Simulation summary

| formula | space group | case | method | result |
|---|---|---|---|---|
| MgZn3S3Te | P3m1 | - | LAK | CBM effective mass 0.23 m₀ |
| Ni-Au-Cu-Sn compound Ni3AuCu2Sn2 | Pm, #6 | +2.4% biaxial strain in the (001) plane | PBEsol | volume 14.1 Å³/atom |
| CsCuO2 (cesium copper oxide) | Cmcm, #63 | +1.5% biaxial strain in the (001) plane | PET-MAD-S 1.6 (machine-learned potential) | strain-induced change in total energy 2.091 meV atom⁻¹; ⟨σ_∥⟩ (tension positive) 1.013 GPa |
| HfSnO4 (hafnium tin oxide) | P2/c, #13 | - | GLLB-SC | calculated band gap 6.11 eV |